crystal; system; functional; remark; quadrupole coupling C_Q of ¹⁷O [MHz]
a-InGaZnO4 model prepared by cooling at 3 K/ps; "O atom (bonded to 1 In, 1 Ga and 1 Zn; 3.81 Å from the defect) at an O vacancy holding one H (charge -1; as H on metal; the missing O was bonded to 2 In and 1 Zn; nearest metals In at 1.8 Å, In at 1.8 Å, Zn at 2.0 Å, Ga at 3.0 Å and Ga at 3.4 Å)"; HSE06 on r²SCAN geometries; "such values missed their lab check; a learned potential made the glass; metals trap two of the electrons, and in HSE06 such forms are almost never as stable as charge +1"; 3.92